Simulation summary

With r²SCAN, we obtain for a neutral H interstitial in TaNbC2 in P-1 (32-atom cell) a largest displacement magnitude among host-lattice atoms of 0.169 angstrom.
Calculations on Ni₂CoFe₂Mn in P4/mmm with MEAM (force field) yield a wavenumber of the lowest-lying optical phonon at the Brillouin zone centre (negative if imaginary) of 81.13 cm-1.
Calculations on a (110)-cut slab of BiSnGa (about 12 Å thick) with optPBE-vdW (remark: doubtful) yield a DOS within ~0.2 eV of EF of 0.442 states/eV per atom.
Calculations on Sc4Ir3Ag in R-3m with GGA-PBEsol (remark: without LO-TO splitting) yield a highest-frequency Γ mode without LO–TO splitting of 276 cm-1.
Calculations on molybdenum substituting for titanium (site 2 of 2) in Ti₃La₄O₁₂ in R3̄ (1 in 6) with r²SCAN yield a cell length a of 5.587 angstrom, a length of lattice vector c of 26.17 angstrom, a mean dopant–neighbour distance over the 6 closest atoms of 2.012 angstrom and a volumetric strain based on volume per atom of 0.722 %.
Calculations on CaTl3 in Pm-3m with HSE (remark: doubtful: it includes the strain energy of another functional's geometry) yield a formation energy from the elements of -0.25 eV/atom.
Calculations on gallium substituting for palladium in CsCl-type AlPd (1 in 16) with GGA-PBEsol yield an energy of substitution of 1.91 eV.
Calculations on a (100)-cut slab of Au₃Mn (about 8 Å thick, with Ag for the outermost Au) with HSE12s yield a work function Φ of 4.13 eV.